- 5-layer WSe2 with stacking sequence AbA-BcB-AbA-BaB-CbC, stacking listed bottom to top, anions in uppercase: optB86b-vdW (remark: not checked against measurements; sensitive to the choice of valence shells) interlayer binding energy (per interface) 24.98 meV/Å²
- MoS2(1L)/Al2Se3(1L) stack (polar Al2Se3, α-In2Se3 prototype), 2×2 on √3×√3 R30°, polar layer lattice-matched by strain and polarized toward MoS2, contact on its tetrahedral side: optB86b-vdW (remark: not checked against measurements; sensitive to the choice of valence shells) interlayer binding energy 19.21 meV/Å², interlayer spacing between the facing atomic planes 3.410 Å
- PtS2(1L)/Ga2S3(1L) stack (polar Ga2S3, α-In2Se3 prototype), 1×1-on-1×1 heterostructure, misfit strain in the polar layer, its tetrahedral side in contact, its dipole directed toward PtS2: optB86b-vdW (remark: not checked against measurements; this method probably binds layers somewhat too strongly) interlayer binding energy 20.98 meV/Å²
- a bilayer of PtSSe (S-Pt-Se from the bottom) on ZrS2 sliding from AbC AbC to AbC BcA stacking, sites lettered from the bottom, anions in capitals, strained to a common lattice: rev-vdW-DF2 (remark: not checked against measurements; sensitive to the choice of valence shells) interlayer binding energy (in AbC AbC stacking) 21.07 meV/Å², sliding barrier (out of AbC AbC stacking) 41.36 meV per unit cell, sliding barrier per area (out of AbC AbC stacking) 3.599 meV/Å², sliding barrier (out of AbC BcA stacking) 5.26 meV per unit cell, peak interlayer shear stress (out of AbC AbC stacking) 719 MPa
- 3-layer stack of α-In2Se3 (fourfold side down) in AbBcA CaAbC BcCaB stacking, stacking listed bottom to top, anions in uppercase: r²SCAN+rVV10 (remark: not checked against measurements; rough, as the gap is nearly or fully closed) interlayer binding energy (per interface) 16.51 meV/Å², electrostatic potential step (vacuum above minus below) -2964.8 mV, out-of-plane 2D polarization (positive upward) -26.251 pC/m
- 3-layer stack of MoSi2N4 in AbBcBbA CaAbAaC AbBcBbA stacking, stacking listed bottom to top, anions in uppercase: rev-vdW-DF2 (remark: not checked against measurements; this method probably binds layers somewhat too strongly) interlayer binding energy (per interface) 22.91 meV/Å²
- a 3-layer stack of α-In2Se3-type In2S3 (fourfold side up) in AcBbA BaCcB CbAaC stacking, sites lettered from the bottom, anions in capitals: r²SCAN+rVV10 (remark: not checked against measurements; rough, as the gap is nearly or fully closed) interlayer binding energy (per interface) 17.03 meV/Å², electrostatic potential step (vacuum above minus below) 3475.4 mV, out-of-plane 2D polarization (positive upward) 30.772 pC/m
- 1L-MoS2 on polar 1L-CuInP2S6, (2×2) on (1×1), polar sheet strained to be commensurate, its out-of-plane polarisation away from the MoS2 stacked on its non-Cu side: optB86b-vdW (remark: not checked against measurements; this method probably binds layers somewhat too strongly) interlayer binding energy 19.44 meV/Å²
- 3-layer stack of BN in Ab Ca Ac stacking, stacking listed bottom to top, anions in uppercase: optB86b-vdW (remark: not checked against measurements; this method probably binds layers somewhat too strongly) interlayer binding energy (per interface) 24.90 meV/Å²
- parallel GaTe bilayer (GaSe prototype) translating from AbbA BccB to AbbA CaaC stacking, stacking listed bottom to top, anions in uppercase: rev-vdW-DF2 (remark: not checked against measurements; sensitive to the choice of valence shells) interlayer binding energy 15.59 meV/Å², sliding barrier 19.96 meV per unit cell, sliding barrier per area 1.375 meV/Å², peak interlayer shear stress 293 MPa
- MoS2 6-layer with stacking sequence AbA/BcB/AbA/CaC/BcB/CaC, stacking listed bottom to top, anions in uppercase: rev-vdW-DF2 (remark: not checked against measurements; this method probably binds layers somewhat too strongly) interlayer binding energy (per interface) 22.66 meV/Å²
- a bilayer of PtSSe (S-Pt-Se from the bottom) on HfS2 sliding from AbC AcB to AbC BaC stacking, sites lettered from the bottom, anions in capitals, strained to a common lattice: optB86b-vdW (remark: not checked against measurements; sensitive to the choice of valence shells) interlayer binding energy (in AbC AcB stacking) 21.76 meV/Å², sliding barrier (out of AbC AcB stacking) 19.48 meV per unit cell, sliding barrier per area (out of AbC AcB stacking) 1.717 meV/Å², sliding barrier (out of AbC BaC stacking) 11.94 meV per unit cell, peak interlayer shear stress (out of AbC AcB stacking) 378 MPa
- an antiparallel bilayer of CdI2-type ZnI2 sliding from AbC AcB to AbC BaC stacking, sites lettered from the bottom, anions in capitals: optB86b-vdW (remark: not checked against measurements; sensitive to the choice of valence shells) interlayer binding energy 16.83 meV/Å², sliding barrier 15.66 meV per unit cell, sliding barrier per area 1.114 meV/Å², peak interlayer shear stress 242 MPa
- 5-layer stack of H-MoTe2 in AbA BcB CaC AbA CaC stacking, stacking listed bottom to top, anions in uppercase: rev-vdW-DF2 (remark: not checked against measurements; sensitive to the choice of valence shells) interlayer binding energy (per interface) 22.84 meV/Å²
- AbA/BcB/CaC/AbA/CaC/AbA-stacked 6-layer WS2, stacking listed bottom to top, anions in uppercase: rev-vdW-DF2 (remark: not checked against measurements; this method probably binds layers somewhat too strongly) interlayer binding energy (per interface) 22.58 meV/Å²
- 4-layer stack of InSe in AbbA CaaC BccB CbbC stacking, stacking listed bottom to top, anions in uppercase: rev-vdW-DF2 (remark: not checked against measurements; sensitive to the choice of valence shells) interlayer binding energy (per interface) 15.74 meV/Å²
- 3-layer stack of GaS in AbbA CaaC AccA stacking, stacking listed bottom to top, anions in uppercase: rev-vdW-DF2 (remark: not checked against measurements; this method probably binds layers somewhat too strongly) interlayer binding energy (per interface) 15.81 meV/Å²
- AbbA-BccB-CaaC-stacked 3-layer GaSe, stacking listed bottom to top, anions in uppercase: rev-vdW-DF2 (remark: not checked against measurements; sensitive to the choice of valence shells) interlayer binding energy (per interface) 15.63 meV/Å²
- HfSSe (Se-Hf-S from the bottom) on SnS2 bilayer sliding from AbC AcB to AbC BaC stacking, anion positions in capital letters, lowest plane first, strained to remove the lattice mismatch: rev-vdW-DF2 (remark: not checked against measurements; sensitive to the choice of valence shells) interlayer binding energy (in AbC BaC stacking) 18.10 meV/Å², sliding barrier (out of AbC BaC stacking) 19.20 meV per unit cell, sliding barrier per area (out of AbC BaC stacking) 1.642 meV/Å², sliding barrier (out of AbC AcB stacking) 11.10 meV per unit cell, peak interlayer shear stress (out of AbC BaC stacking) 372 MPa
- bilayer of PtSSe (Se-Pt-S from the bottom) on GaS sliding from AbbA BcA to AbbA CaB stacking, anion positions in capital letters, lowest plane first, strained to remove the lattice mismatch: r²SCAN+rVV10 (remark: not checked against measurements) interlayer binding energy (in AbbA CaB stacking) 16.49 meV/Å², sliding barrier (out of AbbA CaB stacking) 17.36 meV per unit cell, sliding barrier per area (out of AbbA CaB stacking) 1.554 meV/Å², sliding barrier (out of AbbA BcA stacking) 11.62 meV per unit cell
- a parallel bilayer of MgCl2 sliding from AbC AbC to AbC BcA stacking, sites lettered from the bottom, anions in capitals: rev-vdW-DF2 (remark: not checked against measurements; this method probably binds layers somewhat too strongly) interlayer binding energy (in AbC AbC stacking) 12.11 meV/Å², sliding barrier (out of AbC AbC stacking) 9.78 meV per unit cell, sliding barrier per area (out of AbC AbC stacking) 0.855 meV/Å², sliding barrier (out of AbC BcA stacking) 8.79 meV per unit cell
- PtSSe (S-Pt-Se from the bottom) on PtS2 bilayer sliding from AbC AcB to AbC BaC stacking, anion positions in capital letters, lowest plane first, strained to remove the lattice mismatch: rev-vdW-DF2 (remark: not checked against measurements; sensitive to the choice of valence shells) interlayer binding energy (in AbC AcB stacking) 21.57 meV/Å², sliding barrier (out of AbC AcB stacking) 28.46 meV per unit cell, sliding barrier per area (out of AbC AcB stacking) 2.557 meV/Å², sliding barrier (out of AbC BaC stacking) 26.09 meV per unit cell, peak interlayer shear stress (out of AbC AcB stacking) 621 MPa
- stack of α-In2Se3-type Ga2Se3 (fourfold side down), α-In2Se3-type Ga2Se3 (fourfold side down) and α-In2Se3-type Ga2Se3 (fourfold side up) (bottom to top) in AbBcA BaAcB AcBbA stacking, stacking listed bottom to top, anions in uppercase: rev-vdW-DF2 (remark: not checked against measurements; rough, as the gap is nearly or fully closed; sensitive to the choice of valence shells) interlayer binding energy (per interface) 17.50 meV/Å²
- bilayer of GaSe-type Ga2SSe (Se-Ga-Ga-S from the bottom) on ZrS2 sliding from AbC AccA to AbC BaaB stacking, anion positions in capital letters, lowest plane first, strained to remove the lattice mismatch: r²SCAN+rVV10 (remark: not checked against measurements) interlayer binding energy (in AbC AccA stacking) 16.42 meV/Å², sliding barrier (out of AbC AccA stacking) 20.25 meV per unit cell, sliding barrier per area (out of AbC AccA stacking) 1.736 meV/Å², sliding barrier (out of AbC BaaB stacking) 5.80 meV per unit cell